According to PBEsol, La6MoO12 [R-3] (at 6 GPa) has an ε(0) of 23.5.

According to PBEsol, rock-salt SrO (at 4 GPa) has a harmonic average of the effective mass of holes over crystal directions of 0.790 m₀.

According to r2SCAN, Pd4Se [P-421c] (+2.4% uniaxial strain along [001]) has an avg. transverse strain εT of -0.959 %.

According to rVV10, PtV2S4Se2 [C2/m] has a cell volume per atom of 19.1 Å³ per atom.

At the HSE06 level, FeIr3 [P63/mmc] (remark: not the ground state) shows a net spin moment of 0.95 μB per atom.

At the HSE06 level, Rb2K2Au4SeS3 [Imm2] shows a computed band gap of 2.87 eV.

At the MACE-MPA-0+D3(BJ) (machine-learned potential) level, Ac4Se3STe2 [Cm] shows a G_Hill of 22.34 GPa, a polycrystalline Young's modulus (Hill) of 59.08 GPa, a highest Γ-point phonon frequency of the simulation cell of 226.4 cm⁻¹, an enthalpy of mixing ΔH_mix from the P-3m1 end members Ac2S2Te and Ac2Se2Te of 5.900 meV atom⁻¹, a speed of sound (shear waves, polycrystal) of 1.762 km/s and a Debye characteristic temperature from elastic data of 183.1 K.

At the PBEsol level, WC2 [R-3m] (on the lattice of WB2) shows a near-Fermi-level density of states (DOS, window half-width ≈ 0.2 eV) of 0.383 states/eV per atom.